Computed values

With r2SCAN on HSE06 geometries, we obtain for W on Hf's site next to a vacancy of O in monoclinic HfO2 [P21/c] (charge +2, spin 1, on the O site with 3 Hf at a mean 2.08 Å, about C1 symmetry, nucleus: Hf with 7 O at 2.04 to 2.23 Å, 3.37 Å from the atom with the most spin) (remark: hardly checked against measurements for such a metal; the isotropic part lacks core polarization) an A_iso(¹⁷⁷Hf) of 13.8 MHz and a ¹⁷⁷Hf anisotropic hyperfine parameter b (A∥ = a + 2b) of 0.40 MHz.